First-principles data

HfTeH2 (R-3m) | SCAN+rVV10 (remark: doubtful: the gap is so narrow that the bands may be crossed or inverted) | computed band gap 0.14 eV
CsKH2Cl4 (I422) | DFT (LDA) | lowest optical phonon at the zone centre (negative if imaginary) 40.37 cm⁻¹
BaLa2SnO6 (R3) | HSE06+BSE (remark: doubtful) | binding energy of the lowest direct exciton 0.491 eV | refractive index at 589 nm with excitons 2.077
zinc blende gallium(III) nitride | hybrid DFT (HSE06) | computed smallest direct gap 2.999 eV [measured: band gap 3.3 eV (zincblende, 0 K, direct)]